PBEsol on r²SCAN geometries run on TaN (tantalum nitride) (P-6m2, #187), vacancy-mediated migration of Ag, substitutional on the Ta site, paired with a Ta vacancy, chemical potentials limited by the elemental phases or spontaneous vacancy formation, competing compounds neglected (remark: the same calculation in r2SCAN missed its lab check; diffusion in real samples may be far faster) finished: activation energy of diffusion with equilibrium vacancies, Ta-rich = 6.20 eV, activation energy of diffusion with equilibrium vacancies, N-rich = 3.53 eV
PBEsol run on wurtzite GaN with Ca on 12.5% of the cation sites and Zr on 12.5% of the cation sites, stress-free, one quasi-random Ga36Ca6Zr6N48 cell (remark: not checked against measurements) finished: lattice parameter a = 3.317 angstrom, lattice constant c = 5.252 angstrom
ωB97X-D3(BJ) run on gaseous HfFCl2, name: dichlorofluorohafnium finished: distance between the hafnium and fluorine atoms = 1.897 angstrom, Hf(center)–Cl(ligand) distance = 2.335 angstrom, angle subtended at Hf by two Cl atoms = 123 °, θ_Cl-Hf-F = 119 °
scalar-relativistic r²SCAN run on isolated Cd⁰–Xe⁰ atom pair, lowest electronic state found, unrestricted calculation finished: number of unpaired electrons (n_α − n_β) at r = 0.35 Å = 0.00, number of unpaired electrons (n_α − n_β) at r = 0.4 Å = 0.00, number of unpaired electrons (n_α − n_β) at r = 0.45 Å = 0.00, number of unpaired electrons (n_α − n_β) at r = 0.5 Å = 0.00, number of unpaired electrons (n_α − n_β) at r = 0.7 Å = 4, number of unpaired electrons (n_α − n_β) at r = 0.8 Å = 2
CCSD(T)//ωB97X-D3(BJ) run on the gas-phase dissociation CoCl2(AsH3) → CoCl(AsH3) + Cl (remark: not checked against measurements) finished: bond cleavage energy at 0 K = 3.55 eV
r²SCAN+rVV10 run on β-Si3N4(0001) with surface group densities of 6.0 nm⁻² for OH and 6.0 nm⁻² for NH, etch step (*N)2(*NH)SiF + H2O(g) → (*N)(*NH)SiF(OH) + *NH (H2O breaking the Si-N back bond (to *N)), supercell cross-section 1.50 nm² (remark: not checked against measurements; the surface is metastable, as it has a lower form) finished: adsorption energy E_ads before reaction (negative = exothermic) = -0.58 eV, product energy minus the sum of the isolated reactant energies = 0.37 eV, reaction energy from separated reactants to product at the most favorable site found = 0.01 eV
r²SCAN on HSE06 geometries run on diamond-cubic Ge (Fd-3m, #227), divacancy, at the measured lattice, charge -3, spin 1/2, about C1 symmetry, nucleus: Ge with 3 Ge at 2.50 to 2.52 Å, 5.36 Å from the atom with the most spin (remark: probably depends on the cell's size; sensitive to the k-mesh) finished: Voronoi atomic spin population ρ = 0.038 electrons
r²SCAN+rVV10 run on free-standing (101) slab of tetragonal (P42/nmc) Hf0.5Zr0.5O2 with 6 cation layers, indices in the a, b, c = 3.6, 3.6, 5.2 Å setting, Hf/Zr alternating plane by plane, adsorbate-free (remark: not checked against measurements) finished: average net cation charge from Bader analysis in cation layer 1 from the surface, mean of both surfaces = 2.67 e, average net cation charge from Bader analysis in cation layer 2 from the surface, mean of both surfaces = 2.69 e, average net cation charge from Bader analysis in cation layer 3 from the surface, mean of both surfaces = 2.69 e
harmonic transition-state theory on rev-vdW-DF2 run on reaction CH3NC* + O* → CH2NC* + OH* on the Mo(111) surface (remark: this method missed its lab check on barriers) finished: log10 k_fwd (s⁻¹ per site, unit coverages) at 200 °C = -0.2, log10 k_fwd (s⁻¹ per site, unit coverages) at 300 °C = 2.0, log10 k_fwd (s⁻¹ per site, unit coverages) at 400 °C = 3.5, log₁₀(k_−1/s⁻¹), reverse step, per site with θ = 1 for each reacting adsorbate, T = 300 °C = 6.6
LAK on r²SCAN geometries run on amorphous phase of In-Ga-Zn-O with 2:1:1 cation stoichiometry, In atom (bonded to 5 O; 2.52 Å from the defect) at an O vacancy holding two H (charge +2; as one H on metal and a hydroxyl; the missing O was bonded to 2 In and 2 Zn; nearest metals Zn at 1.9 Å, In at 2.2 Å, In at 2.2 Å, Zn at 2.6 Å and Zn at 3.5 Å) (remark: such values missed their lab check, which had only other elements; a learned potential made the glass) finished: C_Q(¹¹⁵In) = -111 MHz
r²SCAN run on +2 charge state of a peroxide created by self-trapping of holes in a-In-Ga-O (In-to-Ga ratio of 2 to 1), at most a few Å from an O site at E_VBM, starting coordination 3 × In (r = 2.06, 2.10, 2.28 Å), μ_e at the CBM, vs. the perfect film (remark: a learned potential made the glass; not checked against measurements, and a related check on crystals missed; one site in one model) finished: formation energy of the defect in the +2 charge state = 2.38 eV
harmonic transition-state theory on RPBE//rev-vdW-DF2 run on AlH(CH3)2I* + Cu* -> Al(CH3)2I* + CuH* step on the Al-terminated θ-CuAl2(001) slab (remark: only an estimate, as no saddle converged) finished: log₁₀(k_−1/s⁻¹), reverse step, per site with θ = 1 for each reacting adsorbate, T = 300 °C = 2.1
HSE06 run on monoclinic ZrO2 (P21/c), interstitial Sn, in the lowest form on its migration path (remark: not checked against measurements) finished: defect relaxation volume in charge state +4 at E_F = E_VBM = 17.7 Å3, defect relaxation volume in charge state +4 at E_F = E_CBM = 15.4 Å3
transition-state theory on r²SCAN+rVV10 run on clean W(110), reaction [C4H10O3P]* + MoOCl4 → Cl* + [C4H10O3P]MoOCl3* at a full inhibitor layer of butylphosphonic acid (bound by BuPO3H2 → PC4H10O3* + ½ H2; 5.4 per nm²), less one molecule per cell,, cell footprint 1.48 nm², gas pressure set to 10 Pa (remark: not checked against measurements; each molecule is taken to wait as the bound ion; from a constrained structure, not a true saddle; the adsorbed precursor is ionized, so this holds only at about one per cell; the reference layer relaxed to a lower form; with estimated vibrations) finished: log10 of the frequency factor for reaction of the adsorbed molecule in s⁻¹ at 400 °C = 11.8, common logarithm of the forward reaction rate coefficient (per second, from the adsorbed state) at 400 °C = 2.8
rev-vdW-DF2//r²SCAN+rVV10 run on (0001) LaF3, reaction LaBr3* → La vacancy + LaBr3(g) at a top La atom (originally bonded to 9 F), 1.33 nm^2 surface supercell (remark: not checked against measurements) finished: etch product desorption energy = 5.91 eV
r²SCAN+rVV10//rev-vdW-DF2 run on BN_ads → B_ads + N_ads on RhAl(110), Al/Rh-terminated (remark: not checked against measurements) finished: Δ_rE for separately adsorbed species = 0.93 eV